DFT results

Crystal & Space group & Functional & Result \\
\hline
Al3PdSc2 & R-3m & DFT-r2SCAN & field gradient Vzz (Sc) 0.61 ×10²¹ V/m²; field gradient's asymmetry (Sc) 0.00; quadrupole coupling size (Sc) 3.22 MHz; highest NQR line (Sc) 0.690 MHz; field gradient Vzz (Pd) 2.57 ×10²¹ V/m²; field gradient's asymmetry (Pd) 0.00 \\
ZrAg4S4 & I-42m & DFT-r2SCAN & field gradient Vzz (Zr) 2.21 ×10²¹ V/m²; field gradient's asymmetry (Zr) 0.00; quadrupole coupling size (Zr) 9.39 MHz; highest NQR line (Zr) 2.82 MHz; field gradient Vzz (S) -2.04 ×10²¹ V/m²; field gradient's asymmetry (S) 0.11 \\